At the ωB97M-V/SMD//B3LYP-D4 level, the second transition state in the aqueous cleavage of the Hf-N bond of HfF3-NHHf(OH)3 (a cluster model of the oxidised surface of a nitride of Hf) by HF with H3O⁺ (3 further explicit waters, etchant at 1 mol/L, its parts already together, a path on which the metal first binds the new group; at this point: Hf-N breaks) shows a Hf-N Wiberg bond order (bond to the leaving group) of 0.11, an intrinsic atomic orbital charge on the central Hf of 1.89 e and an intrinsic atomic orbital charge on the leaving N of -0.97 e.